RPBE//r2SCAN+rVV10 predicts that the reaction BH* → B* + H* (decomposition of an adsorbed fragment; the group's H moves to a surface Si atom that is two bonds from its site) bridging the two atoms of one dimer (Si and Si) on otherwise unpassivated Si(001)-(2×1) (2.36 nm² simulation cell) (remark: r2SCAN+rVV10 missed its lab check on barriers) has an activation energy E<sub>a</sub> of 1.68 eV and a reverse barrier of 0.98 eV.

r2SCAN+rVV10 predicts that the etch step HF(g) → F (on 2 Hf) + H (on 1 O) (HF splitting its H-F bond, starting over Hf and O) on clean m-HfO<sub>2</sub>(001) (in-plane supercell area: 1.06 nm2) (remark: not checked against measurements; no saddle was found; the surface is metastable, as it has a lower form) has a barrier height measured from the initial state of the reaction path of 0.00 eV.

rev-vdW-DF2//r2SCAN+rVV10 gives the reaction Hf-N-H* + AlMe3 → Hf-N-AlMe2* + CH4 (next cycle's ligand exchange; following N-H* + HfCl4 → N-HfCl3* + HCl and then N-HfCl3* + NH3 → N-HfCl2(NH2)* + HCl and then N-HfCl2(NH2)* + NH3 → N-HfCl(NH2)2* + HCl and then N-HfCl(NH2)2* + NH3 → N-Hf(NH2)3* + HCl; the grafted Hf is bonded to one N and two NH2 of the surface) on β-Si<sub>3</sub>N<sub>4</sub>(0001) surface with 6.0 NH<sub>2</sub>/nm² and 6.0 NH/nm² (1.50 nm² simulation cell) (remark: r2SCAN+rVV10 missed its lab check on barriers) an activation barrier relative to the adsorbed state of 1.26 eV, a TS energy vs. separated reactants of -0.42 eV and a reverse reaction barrier relative to the adsorbed product state of 1.85 eV.

HSE06-D3(BJ)//r2SCAN+rVV10 gives the ligand transfer F* + SiCl3(CH3) → Cl* + SiFCl2(CH3), which hands Cl to a top Si atom (originally bonded to 3 O and 1 F) on α-cristobalite SiO<sub>2</sub>(101), θ(F) = 4.9 nm⁻² (in-plane supercell area: 1.63 nm2) (remark: r2SCAN+rVV10 missed its lab check on barriers) an activation barrier relative to the adsorbed state of 2.10 eV, an E<sub>TS</sub> relative to the separated reactants of 1.66 eV, an activation energy of the reverse reaction, measured from the adsorbed products of 1.99 eV and an overall activation energy with desorption included, taken as the largest climb from any state to a later one of 2.10 eV.

ωB97M-V//r2SCAN+rVV10 predicts that the reaction AcOH* → AcOH at a full inhibitor layer of acetic acid (bound by AcOH + OH* → C2H3O2* + H2O; 3.9 per nm²) on amorphous Ta<sub>2</sub>O<sub>5</sub> surface with an OH density of 4.7 nm⁻² (1.27 nm² periodic slab model) (remark: r2SCAN+rVV10 missed its lab check on layers' densities and losses; an unconfirmed saddle; one patch of a glass that a learned potential made; the saddle may be that of another motion; the slab has a lower form) has a reaction barrier of 1.01 eV.

optB88-vdW//r2SCAN+rVV10 gives the reaction OctPO3H2 → C8H18O3P* + H* (by O-H scission; OctPO3H2 = octylphosphonic acid) on Ru(0001) (clean surface) (1.57 nm² periodic slab model) (remark: r2SCAN+rVV10 missed its lab check on barriers; crowded by its periodic images) an activation energy from the adsorbed state of 0.36 eV and an apparent activation energy relative to the separated reactants of -1.70 eV.

r2SCAN+rVV10 predicts that the ligand transfer F* + AlCl(CH3)2 → Cl* + AlF(CH3)2, which hands Cl to a top Ca atom (originally bonded to 7 F) on CaF2(111) (1.52 nm² cell) (remark: this method missed its lab check on barriers; a higher saddle may lie on the way; a lower path may exist) has an activation barrier relative to the adsorbed state of 0.91 eV, an E<sub>TS</sub> relative to the separated reactants of -0.93 eV, an activation energy of the reverse reaction, measured from the adsorbed products of 1.38 eV and an overall activation energy with desorption included, taken as the largest climb from any state to a later one of 1.90 eV.

ωB97M-V//r2SCAN+rVV10 gives the reaction O-H* + MoO2Br2 → O-MoO2Br* + HBr on amorphous TiO<sub>2</sub> surface with an OH density of 4.1 nm⁻² (1.46 nm² periodic slab model) (remark: r2SCAN+rVV10 missed its lab check on barriers; a higher saddle may lie on the way; a lower path may exist; one patch of a glass that a learned potential made) an activation energy from the adsorbed state of 0.61 eV and an apparent activation energy relative to the separated reactants of -0.77 eV.

r2SCAN+rVV10 predicts that the reaction Ru(C6H6)(chd) → C12H13Ru* + H* (by C-H scission; Ru(C6H6)(chd) = (benzene)(1,3-cyclohexadiene)ruthenium) on bare Pt(111) (1.07 nm² cell) (remark: this method missed its lab check on barriers; a lower, reacted state exists; its electronic state is in doubt; the saddle may be that of another motion) has an activation energy from the adsorbed state of 0.54 eV.

HSE06-D3(BJ)//r2SCAN+rVV10 gives the reaction WCl4* + H2 → WHCl3* + HCl on amorphous Al<sub>2</sub>O<sub>3</sub> with 7.2 OH per nm², carrying the product of O-H* + WCl<sub>5</sub> → O-WCl<sub>4</sub>* + HCl (1.11 nm² periodic slab model) (remark: not checked against measurements; one patch of a glass that a learned potential made; the precursor's own reaction is doubtful; the slab has a lower form) an activation energy from the adsorbed state of 1.00 eV, an apparent activation energy relative to the separated reactants of 0.99 eV, a final-state energy with products adsorbed, relative to reactants at infinite separation of 0.38 eV, a reaction energy from the separated reactants to the separated products of 0.89 eV and a product desorption energy of 0.51 eV.

RPBE//r2SCAN+rVV10 predicts that the ligand transfer F* + Al(C2H5)3 → C2H5* + AlF(C2H5)2, which hands C2H5 to a top Zn atom (originally bonded to 4 F and 1 O) on fluorinated hexagonal wurtzite (P6_3mc) ZnO(10-10) with 11.9 F/nm² (in-plane supercell area: 1.34 nm2) (remark: r2SCAN+rVV10 missed its lab check on barriers; a higher saddle may lie on the way; a lower path may exist; a structure isn't fully relaxed; its electronic state is in doubt; the surface is metastable, as it has a lower form) has an activation barrier relative to the adsorbed state of 0.00 eV.

HSE06-D3(BJ)//r2SCAN+rVV10 predicts that the reaction O-H* + Hf(OiPr)4 → O-Hf(OiPr)3* + iPrOH (Hf(OiPr)4 = tetraisopropoxohafnium) on Cu<sub>2</sub>O(100) surface bearing 5.6 bridging OH groups per nm², representing the native oxide of copper (1.43 nm² periodic slab model) (remark: r2SCAN+rVV10 missed its lab check on barriers; crowded by its periodic images; includes a rearrangement of the surface) has an activation energy from the adsorbed state of 0.02 eV.

rev-vdW-DF2//r2SCAN+rVV10 predicts that the reaction O-H* + MoF6 → O-MoF5* + HF on O-terminated TiN(111) with 1 ML O on the sites of the next N layer and H on 1/3 of the O atoms (0.93 nm² periodic slab model) (remark: r2SCAN+rVV10 missed its lab check on barriers; includes a rearrangement of the surface) has an activation energy from the adsorbed state of 0.99 eV.

HSE06-D3(BJ)//r2SCAN+rVV10 with a CCSD(T) cluster correction predicts that the reaction SiHCl3(g) → SiHCl2* + Cl* (dissociative adsorption) at two bonded surface atoms (bare Ge and bare Ge) on otherwise hydrogen-terminated Si(110) surface (1.25 nm² simulation cell) (remark: r2SCAN+rVV10 missed its lab check on barriers) has an activation barrier relative to the adsorbed state of 0.52 eV, a TS energy vs. separated reactants of 0.08 eV, a reverse barrier of 1.85 eV and an energetic span δE, max(E<sub>j</sub> − E<sub>i</sub>) with state j after state i of 0.52 eV.

optB88-vdW//r2SCAN+rVV10 gives the reaction EtSH → C2H5S* + H* (by C-H scission; EtSH = ethanethiol) on W(110) (clean surface) (1.13 nm² periodic slab model) (remark: r2SCAN+rVV10 missed its lab check on barriers) an activation energy from the adsorbed state of 0.77 eV and an apparent activation energy relative to the separated reactants of -0.90 eV.

r2SCAN+rVV10 predicts that the etch step *NbOCl2 + *Cl → NbOCl3(g) (the Nb is an adatom, and takes Cl from the terrace) on Nb(110) with 4.9 Cl per nm² on its terrace (1.23 nm² cell) (remark: not checked against measurements; the initial surface has a lower form) has an energy barrier of 0.16 eV.

rev-vdW-DF2//r2SCAN+rVV10 gives the etch step (*Si)3CH + H2O(g) → (*Si)3C(OH) + H2(g) (H2O replacing H) on (000-1)-oriented 4H-SiC in which every outermost carbon atom carries one hydrogen atom (lateral cell size: 0.98 nm²) (remark: r2SCAN+rVV10 missed its lab check on barriers; a lower path may exist; on the hexagonally stacked one of this polytype's two terraces) an activation barrier relative to the adsorbed reactants of 4.19 eV, an E<sub>TS</sub> (relative to separated reactants) of 4.05 eV, an activation energy of the reverse reaction starting from the adsorbed products of 2.83 eV and an effective barrier (largest energy rise from an earlier to a later state along the pathway, including desorption) of 4.19 eV.

ωB97M-V//r2SCAN+rVV10 with a CCSD(T) cluster correction predicts that the reaction SiCl2(g) + Cl* → SiCl3* (insertion in a surface bond) at a surface Ge atom on Cl-covered Ge(001)-2×1 (2.56 nm² cell) (remark: not checked against measurements) has an activation barrier relative to the adsorbed state of 0.27 eV, a TS energy vs. separated reactants of -0.01 eV, a reverse barrier of 2.21 eV and an energetic span δE, max(E<sub>j</sub> − E<sub>i</sub>) with state j after state i of 0.27 eV.

r2SCAN+rVV10 predicts that the reaction CH3* + H* → CH4(g) (recombinative desorption) at two neighbouring top atoms (Ga-CH3 and Ga-H) on otherwise hydrogen-covered (0001) face of GaN subjected to +1.5% strain parallel to the surface (3/4 ML H, 1.08 nm² supercell) (remark: this method missed its lab check on barriers) has an activation energy E<sub>a</sub> of 2.54 eV and a reverse reaction barrier relative to the adsorbed product state of 0.59 eV.

HSE06-D3(BJ)//r2SCAN+rVV10 predicts that the reaction O-H* + hexyne → O-(hexyne·H)* (hexyne = 3-hexyne) on amorphous WO<sub>3</sub> with 4.1 OH/nm² (model of the native oxide on W) (1.46 nm² periodic slab model) (remark: r2SCAN+rVV10 missed its lab check on barriers; one patch of a glass that a learned potential made) has an activation energy from the adsorbed state of 0.94 eV and an apparent activation energy relative to the separated reactants of 0.10 eV.